Simulation summary

compound, space group, system, theory, remark, "log₁₀ c_eq (dissolved N atoms per host atom, T = 100 °C)", "log₁₀ c_eq (dissolved N atoms per host atom, T = 400 °C)", "log₁₀ c_eq (dissolved N atoms per host atom, T = 800 °C)"
Os, "P63/mmc, No. 194", "N trapped at a vacancy, exposed to N2 gas at 1 bar, equilibrium vacancy population, compound formation suppressed", PBEsol on rescaled r2SCAN geometries, not checked against measurements, -62.4, -36.5, -24.4